* Ba1 Lu2 O4 (space group I4₁/amd, #141), P atom occupying an O lattice site (P_O), sublattice concentration 1/16: HSE06 hybrid DFT lattice parameter a 7.006 Å, c lattice constant 9.864 Å, mean dopant–neighbour distance over the 4 closest atoms 2.746 Å, per-atom volume change ΔV/V0 2.783 %